DFT results

With r²SCAN, we obtain for interstitial He in SrNiAl2 (space group Cmcm) a change in total magnetic moment of the cell on adding one He atom of 0.00 μB.

With HSE06, we obtain for monoclinic La₂₄ScTi₇O₄₈ (space group Cm) (remark: the magnetic order is undecided) a net magnetization of 0.0 Bohr magnetons per atom.

With HSE06, we obtain for rhombohedral La₂BiMn₆Rh₇O₂₄ (space group R3̄) a largest local moment of 3.29 μB, a magnetic polarization J of 0.00 T and a magnetic energy difference ΔE = E_other − EFM (lowest-energy other order) of -15 meV per magnetic atom.

Calculations on RaBe(PO4)F (space group Cc) with r²SCAN+rVV10 yield a ΔEf of -3.2 eV per atom.